formula	space group	case	theory	remark	result
gas-phase reaction Cr(CO)5(PF3) → Cr(CO)4(PF3) + CO	-	-	a collision-limit estimate on ωB97M-V//PBE0-D3(BJ)	not checked against measurements	log10 k_∞ (s⁻¹), upper bound, 200 °C -0.5; log10 k_∞ (s⁻¹), upper bound, 300 °C 2.7; log10 k_∞ (s⁻¹), upper bound, 400 °C 5.0
amorphous In-Ga-Zn-O (In:Ga:Zn = 3:1:2)	-	In atom (neighbours O at 2.12, 2.14, 2.14, 2.14, 2.33 and 2.41 Å; nearest metal In at 3.20 Å; 3.32 Å from the defect) at interstitial H (charge 0; as H on metal; nearest metals Zn at 1.9 Å, In at 2.1 Å, In at 2.4 Å, Zn at 2.8 Å and In at 3.3 Å)	LAK on r2SCAN geometries	a learned potential made the glass; the structure isn't a minimum in HSE06; the isotropic part lacks core polarization; this form is never the stable one in HSE06	A_iso(¹¹⁵In) -52.3 MHz; ¹¹⁵In hyperfine coupling tensor principal component (smallest in magnitude) -51.2 MHz; ¹¹⁵In hyperfine coupling tensor principal component (intermediate in magnitude) -52.0 MHz; largest-magnitude principal value of the ¹¹⁵In hyperfine tensor -53.7 MHz
electron-induced dipolar dissociation of gaseous ZrClI into I⁻ and ZrCl⁺	-	-	PBE0-D3(BJ)//ωB97X-D3(BJ)	not checked against measurements	thermochemical threshold at 0 K 7.51 eV
fcc Ir Σ5 (210)[001] symmetric tilt grain boundary with Sn segregant	-	solute coverage of 1.21 nm⁻²	PBEsol	the same calculation in r2SCAN missed its lab check	E_seg at the most stable site (reference: most stable site in bulk Ir, negative = bound) -1.10 eV
one Y atom on free-standing monolayer h-BN with a single B vacancy	-	-	RPBE on r2SCAN+rVV10 geometries	not checked against measurements; leaving the opening costs more	out-of-plane migration barrier through the layer from the landing site 3.25 eV
α-cristobalite SiO2(101) with 4.9 single silanols per nm²	-	band of the antisymmetric N-C stretch of CH3 bonded to N (mixed with the rock of CH3 bonded to N; bend of OH bonded to Si; the lower in wavenumber of 2 such; one mode per cell) at the reacting site before the step O-Hf(C5H5)(NMe2)2* → O-HfH(C5H5)(NMe2)* + MeN=CH2 (earlier: HfCp(NMe2)3 binds at O-H and loses NMe2 as HNMe2), 1.6 nm² cell	PBEsol	such values missed their lab check in r2SCAN+rVV10	harmonic frequency 1130 cm^-1
amorphous In-Ga-Zn-O (In:Ga:Zn = 4:2:3)	-	In atom (bonded to 6 O at 2.10 to 2.31 Å), pristine, quenched model 1	r2SCAN with semicore states	such values missed their lab check, which had only other elements; a learned potential made the glass	¹¹⁵In quadrupolar coupling constant C_Q 164 MHz
bare m-HfO2(-111) surface	-	ordered monolayer of the phosphonic acid C11H23O3P (R-PO(OH)2 → RPO3H* + H*, R = undec-10-enyl, H* on a surface anion), surface density 2.29 molecules per nm², 1 in each cell	rev-vdW-DF2	this kind of calculation missed its lab check; such tilts were far too large; protons moved, so the layer isn't quite the equation's product	chain tilt angle from the surface normal 68 degrees
clean Ru(0001) surface	-	MoCl5 adsorbed, 1.01 nm² supercell, gas pressure 10 Pa	transition-state theory on r2SCAN+rVV10	-	log10 θ_eq of the intact molecule at 250 °C, neglecting reactions 0.0
2H-WSe2	-	interstitial phosphorus, at the chemical-potential limit giving the lowest formation energy, Δμ(P) = 0 eV (elemental reference)	r2SCAN+rVV10 with HSE06 band edges	a lower state may be missing; not checked against measurements	defect formation energy at the valence band maximum (q = +1) 3.03 eV; defect formation energy at the valence band maximum (q = 0) 3.10 eV; defect formation energy at the valence band maximum (q = -1) 3.32 eV; formation energy with the Fermi level at midgap 2.57 eV
gas-phase reaction NCCHO → NCCO + H	-	-	RPBE//PBE0-D3(BJ)	not checked against measurements	298 K enthalpy of reaction 342.2 kJ mol⁻¹
OH-terminated amorphous Al2O3 (7.2 OH nm⁻²)	-	Mo(C6H6)2 adsorbed on a full inhibitor layer of aniline (bound by aniline + OH* → C6H6N* + H2O; 4.5 per nm²), surface cell area 1.11 nm²	optB88-vdW//r2SCAN+rVV10	not checked against measurements; a structure isn't fully relaxed; one patch of a glass that a learned potential made; the slab has a lower form	energy change on adsorption of the intact molecule (negative if bound) -0.72 eV
formation of the weakly bound complex SnH2⁺ plus free PH3 and 2 outgoing electrons by electron impact on gas-phase SnH2(PH3)	-	-	r2SCAN-D4//ωB97X-D3(BJ)	not checked against measurements	thermochemical threshold at 0 K 8.55 eV
β-Ga2O3 (space group C2/m) doped with 1.6×10²¹ cm⁻³ Sb (4.17% substitution on the Ga sublattice)	-	ordered array of neutral impurities, 6 nearest-neighbor O, pure host's r2SCAN lattice, local symmetry C_s, spin-orbit coupling neglected	HSE06 on r2SCAN geometries	not checked against measurements	calculated E_C − E_V of the undoped host 4.149 eV
isolated system of one neutral chromium atom and one neutral xenon atom	-	lowest-energy state found, with respect to the isolated atoms	scalar-relativistic r2SCAN	not checked against measurements	interatomic potential at 2.2 Å 1.980 eV; interatomic potential at 2.4 Å 0.907 eV; interatomic potential at 2.6 Å 0.411 eV; interatomic potential at 2.8 Å 0.180 eV; interatomic potential at 3 Å 0.072 eV; interatomic potential at 3.25 Å 0.011 eV
reaction Co(cyclo[C(CHCH3)CHCHCHCH])(EtCp)* → Co(EtCp)* + cyclo[C(CHCH3)CHCHCHCH]* on Si-terminated CoSi2(111)	-	-	r2SCAN+rVV10//rev-vdW-DF2	this method puts whole depositions too far uphill	ΔE_rxn (species adsorbed separately) -1.64 eV
hydrogenated amorphous silicon nitride (SiN:H) with 20% H (modelled as Si44N62H26)	-	reaction Si-N + H2O → Si-OH + H-N of one molecule with one Si-N bond, at one 1.8 Å bond picked as typical, with the attacked Si bonded to 4 N, and the leaving N to 3 Si at angles of 113° and 140° to the bond	r2SCAN on r2SCAN+rVV10 geometries	barely checked against measurements; the glass is a bond-switching model; probably about 0.2 eV too low, to judge by coupled cluster on molecules; the attacked bond doesn't fully break; includes a lasting rearrangement of the glass	energy of the transition state with respect to the separated reactants (free molecule and glass) 2.14 eV
amorphous InGaZnO4 cooled from the melt at 270 K/ps	-	O atom (bonded to 2 In and 1 Zn; 2.80 Å from the defect) at an O vacancy holding one H (charge -1; as H on metal; the missing O was bonded to 1 In, 1 Ga and 2 Zn; nearest metals Ga at 1.9 Å, Zn at 2.4 Å, Zn at 2.5 Å, In at 2.9 Å and Ga at 3.4 Å)	r2SCAN	such values missed their lab check; a learned potential made the glass; it may ionize in a larger cell; metals trap two of the electrons, and in HSE06 such forms are almost never as stable as charge +1	C_Q(¹⁷O) 5.48 MHz; electric field gradient asymmetry parameter 0.33
gas-phase negative-ion formation process AgO + e⁻ → O⁻ + Ag	-	-	PBE0-D3(BJ)//ωB97X-D3(BJ)	not checked against measurements	thermochemical threshold at 0 K 0.55 eV
anion dissociation (GaH2(AsH3)⁻ → GaH(AsH3)⁻ + H, gas phase)	-	-	ωB97M-V//ωB97X-D3(BJ)	not checked against measurements	ΔE_diss(0 K) 2.75 eV
gas-phase dissociative electron attachment e⁻ + ZnMeI → ZnI⁻ + CH3	-	-	PBE0-D3(BJ)//ωB97X-D3(BJ)	not checked against measurements	thermochemical threshold at 0 K 0.72 eV
molybdenum silicide (MoSi2)	I4/mmm	C11b-type, [001] compression, transverse and shear stresses relaxed	r2SCAN	past the first instability in r2SCAN	transverse strain along [100] at 30% compressive strain 11.3 %
one adsorbed Os atom at an A-type step (square, {100}-like step face) on Os(0001)	-	-	transition-state theory on RPBE with r2SCAN+rVV10's prefactor	the same calculation in r2SCAN+rVV10 missed its lab check on barriers; the prefactor is assumed, and may be tenfold off	k_ex,down per path (T = 25 °C) 5.1e-05 s⁻¹; k_ex,down per path (T = 100 °C) 0.13 s⁻¹; k_ex,down per path (T = 250 °C) 930 s⁻¹; k_ex,down per path (T = 400 °C) 130000 s⁻¹
wurtzite AlN	P6_3mc	interstitial argon	r2SCAN with HSE06 band edges	the carriers may be the host's own; a lower state may be missing; not converged with the cell's size; such peaks were too low in GaN	luminescence band maximum for radiative capture of an electron by the defect with charge +1 2.73 eV
amorphous In-Zn-O with In:Zn = 1:3	-	O atom (neighbours Zn at 1.93 Å (which has 4 O), Zn at 1.94 Å (4 O), Zn at 1.97 Å (4 O), Zn at 1.97 Å (4 O); 2.82 Å from the defect) at an O vacancy (charge 0; the missing O was bonded to 1 In and 3 Zn; nearest metals Zn at 1.7 Å, In at 1.9 Å, Zn at 2.1 Å, Zn at 2.4 Å and Zn at 3.2 Å)	r2SCAN	not checked against measurements; a learned potential made the glass; it may ionize in a larger cell; with the core hole its sign may differ	initial-state O 1s core-level shift (CLS) from the mean O binding energy in the defect-free film 0.09 eV; initial-state O 1s core-level binding energy shift relative to the same atom in the defect-free structure 0.37 eV
dissociation step [Au(H2O)2]⁺ = [Au(OH)(H2O)] + H⁺ (aqueous)	-	-	r2SCAN-D4/SMD//B3LYP-D4 with no outer waters and a literature proton hydration energy	the same calculation in ωB97M-V/SMD missed its lab check; the method's mean absolute error on like measurements is 4.0 log units	dissociation constant (pKa, 25 °C) 0.4
amorphous In-Ga-Zn-O (In:Ga:Zn = 1:1:4)	-	O atom (bonded to 4 Zn; 2.86 Å from the defect) at an O vacancy holding one H (charge -1; as H on metal; the missing O was bonded to 1 In, 1 Ga and 2 Zn; nearest metals Zn at 1.6 Å, In at 1.6 Å, Zn at 2.1 Å, Zn at 2.4 Å and Ga at 2.9 Å)	HSE06 on r2SCAN geometries	such values missed their lab check; a learned potential made the glass; it may ionize in a larger cell; metals trap two of the electrons, and in HSE06 such forms are almost never as stable as charge +1	C_Q(¹⁷O) -2.57 MHz
electron-induced dipolar dissociation of gaseous GeBr2I into Br⁻ and GeBrI⁺	-	-	ωB97M-V//ωB97X-D3(BJ)	not checked against measurements	thermochemical threshold at 0 K 7.52 eV
BHBr2_ads on molybdenum (110)	-	-	rev-vdW-DF2	this method missed its lab check on binding energies; some starts fell apart, so it may be short-lived	harmonic-oscillator adsorption free energy at 10 Pa, 200 °C -1.49 eV; harmonic-oscillator adsorption free energy at 10 Pa, 300 °C -1.22 eV; harmonic-oscillator adsorption free energy at 10 Pa, 400 °C -0.96 eV
a free-standing (011) film of 8 cation layers cut from polar orthorhombic (Pca21) Hf0.5Zr0.5O2	-	polar axis c, Hf and Zr in alternate planes, at +3% biaxial strain, bare, faces named by its polarization as cut	r2SCAN+rVV10	not checked against measurements; the film left that phase as it relaxed, and what it became depends on the search	surface excess stress per side of the slab, parallel to the 5.41 Å cell axis (negative if compressive) -5.60 N/m; excess stress per surface transverse to the 5.41 Å cell edge (positive values tensile) 7.44 N/m; excess shear stress per face along the 5.41 Å cell edge (absolute value) 0.08 N/m
gaseous MoCl2Br3	-	name: tribromodichloromolybdenum	PBE0-D3(BJ)//ωB97X-D3(BJ)	not checked against measurements; a ground state's spin is unsure	adiabatic ionisation potential (AIP) 8.89 eV
hafnium silicide (HfSi)	Pnma	(101) slab, outer planes as cut: Si/HfSi/Hf/Hf at depths of 0.0/0.4/1.5/1.9 Å, axes: 6.9 × 3.8 × 5.2 Å	r2SCAN+rVV10//rev-vdW-DF2	not checked against measurements	work function 4.8 eV